Computed values

crystal	space group	functional	result
InS2H	Pmn2_1, #31	the study of doping limits (r²SCAN+rVV10, against HSE06's band edges)	n-type pinning energy below the CBM 0.04 eV
CuP2	P2_1/c, #14	the study of doping limits (r²SCAN, against HSE06's band edges)	n-type pinning energy below the CBM 0.17 eV; p-type doping limit relative to the valence band maximum -0.81 eV; min(n-type doping limit below CBM, p-type doping limit above VBM) -0.81 eV
Cd4GeS6	Cc, #9	the study of doping limits (r²SCAN, against HSE06's band edges)	n-type pinning energy below the CBM -0.09 eV; p-type doping limit relative to the valence band maximum 0.82 eV; min(n-type doping limit below CBM, p-type doping limit above VBM) -0.09 eV
monoclinic BiSrO3	-	the study of doping limits (r²SCAN, against HSE06's band edges)	n-type pinning energy below the CBM 0.55 eV; p-type doping limit relative to the valence band maximum 0.21 eV
Sn2ZnCdCu4S8	P-42m, #111	the study of doping limits (r²SCAN+rVV10, against HSE06's band edges)	n-type pinning energy below the CBM 0.449 eV; p-type doping limit relative to the valence band maximum 0.20 eV
ScP5	P2_1/m, #11	the study of doping limits (r²SCAN, against HSE06's band edges)	n-type pinning energy below the CBM -1.03 eV; p-type doping limit relative to the valence band maximum -0.08 eV
Al2Ca4Si2O11	C2, #5	the study of doping limits (r²SCAN+rVV10, against HSE06's band edges)	n-type pinning energy below the CBM 2.35 eV; p-type doping limit relative to the valence band maximum 0.84 eV
CaSrGe	Pnma, #62	the study of doping limits (r²SCAN, against HSE06's band edges)	n-type pinning energy below the CBM -0.626 eV; p-type doping limit relative to the valence band maximum -0.44 eV
Cu2InBSe4	I-4	the study of doping limits (r²SCAN, against HSE06's band edges)	n-type pinning energy below the CBM 1.04 eV; p-type doping limit relative to the valence band maximum -0.27 eV; min(n-type doping limit below CBM, p-type doping limit above VBM) -0.27 eV
TiZrCa2Ge2O10	P-1, #2	the study of doping limits (r²SCAN, against HSE06's band edges)	n-type pinning energy below the CBM 0.68 eV; p-type doping limit relative to the valence band maximum 1.67 eV
BiRb3Br6	Pnma, #62	the study of doping limits (r²SCAN+rVV10, against HSE06's band edges)	n-type pinning energy below the CBM 1.54 eV; p-type doping limit relative to the valence band maximum 0.09 eV
stibioclaudetite (SbAsO3)	P21/c	the study of doping limits (r²SCAN+rVV10, against HSE06's band edges)	n-type pinning energy below the CBM 1.16 eV; p-type doping limit relative to the valence band maximum 0.87 eV
InAg2BO4	I-4, #82	the study of doping limits (r²SCAN, against HSE06's band edges)	n-type pinning energy below the CBM -0.01 eV
chalcopyrite MgSiP2	I-42d	the study of doping limits (r²SCAN+rVV10, against HSE06's band edges)	n-type pinning energy below the CBM -0.46 eV; p-type doping limit relative to the valence band maximum 0.29 eV
ThBa6O8	Fm-3m, #225	the study of doping limits (r²SCAN, against HSE06's band edges)	n-type pinning energy below the CBM -0.18 eV; p-type doping limit relative to the valence band maximum 1.34 eV
CuPt-ordered GaInP2	-	the study of doping limits (r²SCAN, against HSE06's band edges)	n-type pinning energy below the CBM -0.52 eV; p-type doping limit relative to the valence band maximum -0.48 eV; min(n-type doping limit below CBM, p-type doping limit above VBM) -0.52 eV
Ag2SiSe2S	Cmc21	the study of doping limits (r²SCAN, against HSE06's band edges)	n-type pinning energy below the CBM 0.78 eV
Zn2AgBO4	I-42m, #121	the study of doping limits (r²SCAN, against HSE06's band edges)	n-type pinning energy below the CBM 1.20 eV; p-type doping limit relative to the valence band maximum 0.21 eV
SnCdAg2Se3S	Cm, #8	the study of doping limits (r²SCAN+rVV10, against HSE06's band edges)	n-type pinning energy below the CBM 0.007 eV; p-type doping limit relative to the valence band maximum 0.24 eV
CdCu2GeTeSe3	Cm, #8	the study of doping limits (r²SCAN+rVV10, against HSE06's band edges)	n-type pinning energy below the CBM 0.22 eV; p-type doping limit relative to the valence band maximum -0.02 eV
Nd2O3	P-3m1, #164	the study of doping limits (r²SCAN, against HSE06's band edges)	n-type pinning energy below the CBM -0.19 eV; p-type doping limit relative to the valence band maximum 1.09 eV
Zn3CdO4	P3m1, #156	the study of doping limits (r²SCAN, against HSE06's band edges)	n-type pinning energy below the CBM -1.76 eV; p-type doping limit relative to the valence band maximum 0.33 eV
GaHg2CuSe4	I-42m, #121	the study of doping limits (r²SCAN, against HSE06's band edges)	n-type pinning energy below the CBM -0.36 eV; p-type doping limit relative to the valence band maximum 0.28 eV
Hf2K2O5	Pnna, #52	the study of doping limits (r²SCAN, against HSE06's band edges)	n-type pinning energy below the CBM 1.75 eV
spinel Al2CdS4	-	the study of doping limits (r²SCAN, against HSE06's band edges)	n-type pinning energy below the CBM 0.54 eV; p-type doping limit relative to the valence band maximum 1.31 eV
CdCu2SiS4	I-42m, #121	the study of doping limits (r²SCAN, against HSE06's band edges)	n-type pinning energy below the CBM 0.90 eV; p-type doping limit relative to the valence band maximum 0.20 eV; min(n-type doping limit below CBM, p-type doping limit above VBM) 0.20 eV
MgLa2GeO6	R-3, #148	the study of doping limits (r²SCAN, against HSE06's band edges)	n-type pinning energy below the CBM 2.07 eV; p-type doping limit relative to the valence band maximum 1.25 eV; min(n-type doping limit below CBM, p-type doping limit above VBM) 1.25 eV
Al2ZnSe2S2	C2, #5	the study of doping limits (r²SCAN+rVV10, against HSE06's band edges)	n-type pinning energy below the CBM 0.53 eV; p-type doping limit relative to the valence band maximum 0.98 eV
Zn2As2O7	C2/c, #15	the study of doping limits (r²SCAN, against HSE06's band edges)	n-type pinning energy below the CBM 0.52 eV; p-type doping limit relative to the valence band maximum 1.53 eV
magnesite (MgCO3)	-	the study of doping limits (r²SCAN, against HSE06's band edges)	n-type pinning energy below the CBM 1.86 eV; p-type doping limit relative to the valence band maximum 0.53 eV
Zn2Ge3O8	P4_332, #212	the study of doping limits (r²SCAN, against HSE06's band edges)	n-type pinning energy below the CBM -0.18 eV; p-type doping limit relative to the valence band maximum 2.30 eV
Nb3InO9	P2_1, #4	the study of doping limits (r²SCAN, against HSE06's band edges)	n-type pinning energy below the CBM 0.24 eV; p-type doping limit relative to the valence band maximum 2.32 eV